Calculated properties

HSE06 predicts that AlMoN2 (P3m1) has a theoretical band gap of 0.0 eV.
HSE12 gives Nb2Ni3 (C2/m) a theoretical band gap of 0.0 eV.
r²SCAN+D4 predicts that Br3CsK2 (Immm) has a theoretical band gap of 4.9 eV.
HSE06 gives InPtZnZr (F-43m) a theoretical band gap of 0.0 eV.
HSE06 gives the (110) surface of Zr5Fe4Rh (P4/mmm) (4.5 Å film) a theoretical band gap of 0.0 eV.
HSE12s predicts that rock-salt gallium monotelluride(110) (Fm-3m) (10.2 Å thick film) has a theoretical band gap of 0.0 eV. Experimentally, bulk GaTe (monoclinic, C2/m) has a band gap of 1.8 eV (direct).
HISS+SOC gives AsNa2Tl(010) (P21/m) (9.1 Å thick film) a theoretical band gap of 0.8 eV.
HSE06 predicts that the (010) surface of Sr8MgIn2 (Immm) (9.6 Å film) has a theoretical band gap of 0.0 eV.